Crystal, Space group, Functional, Result
PtTe2, R-3m, r²SCAN+rVV10, reflectance at 450 nm 51 %; reflectance at 550 nm 53 %; reflectance at 633 nm 48 %; reflectance at 650 nm 47 %
MnFe2Ru, No. 139, r²SCAN+SOC, MAE density 2.61 MJ/m³; E_MAE 0.28 meV per magnetic atom; magnetocrystalline anisotropy field μ₀H_A 12 T; hardness parameter κ 3.18; upper bound on (BH)_max 64 kJ/m³; magnetic polarization J (spin only) 0.57 T
C8H8Ag2N4O5S, P-1, r²SCAN+rVV10, hole DOS effective mass 13 m_0; valence-band effective DOS at 300 K 1.1e+21 per cm³; energy spacing of the two uppermost valence bands 0.08 eV
EuWO4, I41/a, r²SCAN, site-resolved magnetic moment (Eu) 6.66 Bohr magnetons; site-resolved magnetic moment (W) 0.06 Bohr magnetons
Sc3Ag3Sb4, No. 220, r²SCAN, average atomic basin volume of scandium from Bader analysis 13.0 Å3; average atomic basin volume of silver from Bader analysis 22.0 Å3; average atomic basin volume of antimony from Bader analysis 30.1 Å3
PtAg6Au8, No. 148, r²SCAN, unscreened plasma energy of the conduction electrons 5.52 eV; minimum unscreened plasma energy over polarizations 5.23 eV; −ε′/ε″ (633 nm) 1.0; fraction of incident sunlight absorbed by an opaque specimen 27 %; fraction of daylight transmitted by a 10-nm-thick film 40 %; hyperbolic window width 0.00 eV
LiBaLaS3, No. 62, r²SCAN, magnitude of the Ba quadrupole coupling constant 14.7 MHz; highest nuclear quadrupole resonance frequency of barium 7.35 MHz; principal EFG component Vzz at the La site -3.01 ×10²¹ V/m²; (Vxx − Vyy)/Vzz at the La site 0.12; magnitude of the La quadrupole coupling constant 15.0 MHz; highest nuclear quadrupole resonance frequency of lanthanum 3.21 MHz
HfTiCu2Si4, No. 99, r²SCAN, minimum Cu–Si interatomic distance 2.38 Å; nearest-neighbour spacing d(Si–Si) 2.56 Å; minimum Ti–Si interatomic distance 2.64 Å; minimum Hf–Si interatomic distance 2.71 Å
Sc2Mn4Zn3C3, No. 15, r²SCAN, density of states at the Fermi level 0.60 per eV per atom
Pa2SBr2, No. 166, r²SCAN+rVV10, volume 26.5 Å³ per atom
C18H24N10O12Zn, No. 2, HSE06, theoretical min. direct gap 3.97 eV; bandgap calculated with spin–orbit coupling (SOC) 3.91 eV
MgFe2O4, Fd-3m, r²SCAN+U, principal EFG component Vzz at the Mg site -0.027 ×10²¹ V/m²; (Vxx − Vyy)/Vzz at the Mg site 0.00; magnitude of the Mg quadrupole coupling constant 0.130 MHz; highest nuclear quadrupole resonance frequency of magnesium 0.039 MHz; principal EFG component Vzz at the Fe site -1.64 ×10²¹ V/m²; (Vxx − Vyy)/Vzz at the Fe site 0.06